r²SCAN+rVV10 gives CaCd2ZnTe4 [R3m, #160] (remark: doubtful: it includes the strain energy of another functional's geometry) a formation energy of -0.73 eV/atom.

r²SCAN+D3(BJ) gives rhombohedral arsenic telluride ((0001) in-plane biaxial strain of +1.6%) a calculated Eg^dir of 0.174 eV. When unstrained As2Te3 (C2/m) is measured, the band gap is 1.0 eV (298 K).

DFT-r2SCAN gives LaCu2InO4 [P-3m1, #164] a V/N of 16.0 Å³ per atom.

DFT-r2SCAN gives Ir2Si [Fm-3m, #225] (remark: without LO-TO splitting) a highest phonon wavenumber at q = 0 (without LO–TO splitting) of 388 1/cm.